Calculated properties

According to DFT-LDA, tetragonal IrAuSn4 (P4/mmm, No. 123) has a density of states N(E) averaged over approximately EF ± 0.2 eV of 0.399 states/eV per atom. According to MS2, A15 tungsten (biaxial ε∥ = +2.4%, (110) plane) has a density of states N(E) averaged over approximately EF ± 0.2 eV of 0.326 states/eV per atom. According to r²SCAN, monoclinic WTlOBr4 (C2/m, No. 12) (biaxial ε∥ = -0.8%, (100) plane) has a density of states N(E) averaged over approximately EF ± 0.2 eV of 0.859 states/eV per atom. At the GGA-PBEsol level, monoclinic AuInSn (P2/m, No. 10) shows a density of states N(E) averaged over approximately EF ± 0.2 eV of 0.369 states/eV per atom, a free-carrier plasma energy averaged over all directions of 6.925 eV and a ρ0λ averaged over transport directions of 11.43 10⁻¹⁶ Ω m².